First-principles data

F1 Fe1 O3 Sr2 [I4mm], neutral V_{Sr} (next to 4 F and 5 O), 28-atom cell, from the pure elements by r2SCAN -> defect formation energy 6.76 eV
Ag1 Cs1 F6 Zr1 [P312], neutral F_{i}, 27-atom cell, from the pure elements by r2SCAN -> defect formation energy -1.42 eV
Ag7 Ba3 Pd2 [C2/m], neutral Pd_{Ag} (6-fold site), 36-atom cell, from the pure elements by r2SCAN -> defect formation energy -0.73 eV
Mg2HgZn2Se5 [Cm], neutral Zn vacancy (site 1 of 2), 30-atom cell, from the pure elements by SevenNet-l3i5 (machine-learned potential) -> defect formation energy 3.07 eV
Bi2 Hf1 Pd9 [P4/mmm], neutral V_{Pd} (site 2 of 4), 24-atom cell, from the pure elements by SevenNet-l3i5 (machine-learned potential) -> defect formation energy 0.69 eV
Ca2 Co1 O6 W1 [P2_1/c], neutral V_{W}, 40-atom cell, from the pure elements by r2SCAN -> defect formation energy 9.01 eV
Ag1 Br1 Cl1, neutral V_{Br} in a sheet, 36-atom cell, from the pure elements by r2SCAN -> defect formation energy 0.73 eV
Se4 Ti1 Zr1 [C2/m], neutral Ti_{Zr}, 36-atom cell, from the pure elements by rVV10 -> defect formation energy 0.68 eV
Al7 Ni1 [Fm-3m], neutral V_{Al} (next to 10 Al and 2 Ni), 64-atom cell, Al-rich by r2SCAN+rVV10 -> defect formation energy 0.97 eV
Al1 C2 Ge1 Ti4 [P-6m2], neutral V_{Ge}, 32-atom cell, from the pure elements by r2SCAN+rVV10 (remark: doubtful: it includes the strain energy of another functional's geometry) -> defect formation energy 2.42 eV
Bi5SbTe9 [P3m1], neutral Bi vacancy (site 1 of 5), 45-atom cell, from the pure elements by r2SCAN+D3(BJ) -> defect formation energy 2.82 eV
Ge7 Mo3 Si1 Ta1 [Pm], neutral V_{Ge} (next to 5 Ge and 5 Mo), 24-atom cell, from the pure elements by MACE-MPA-0 (machine-learned potential) -> defect formation energy 1.94 eV
V2ReMoS8 [Pmm2], neutral S vacancy (next to 2 Mo and 1 V), 24-atom cell, from the pure elements by PET-OMat-S (machine-learned potential) (remark: doubtful: it includes the strain energy of another functional's geometry) -> defect formation energy 2.60 eV
C4 K3 N4 O2 Re1 [P-1], neutral N_{C} (site 1 of 2), 28-atom cell, from the pure elements by MACE-MPA-0 (machine-learned potential) -> defect formation energy 0.13 eV
Ba1 Ga1 In1 Mg2 [I4mm], neutral V_{Mg}, 25-atom cell, from the pure elements by SevenNet-0 (machine-learned potential) -> defect formation energy 0.94 eV
Ge3 Y2 Zn6 [P31m], neutral Ge_{i}, 33-atom cell, from the pure elements by PBEsol -> defect formation energy 2.61 eV